crystal, space group, case, method, remark, energy barrier to migration with the cell volume changed hydrostatically by +1.5% [eV], migration energy at -1% strain under uniaxial stress along [100] [eV], migration energy at +1% strain under uniaxial stress along [100] [eV]
monoclinic ZrO2, P21/c, "Sb migration by the interstitial mechanism, path: the lowest for long-range travel within one plane, charge -1", r2SCAN, a rival form or path lies close; not checked against measurements, 1.584, 1.609, 1.711